(101) surface of α-cristobalite SiO2 with 4.9 F/nm², ligand transfer F* + WCl6 → Cl* + WFCl5, which hands Cl to a top Si atom (originally bonded to 3 O and 1 F), in-plane supercell area: 1.63 nm2 by r²SCAN+rVV10 → Bader charge of the reacting Si atom at the transition state 3.33 e, Bader charge of the reacting F atom at the transition state -0.84 e, Bader charge of the reacting W atom at the transition state 2.52 e, Bader charge of the reacting Cl atom at the transition state -0.57 e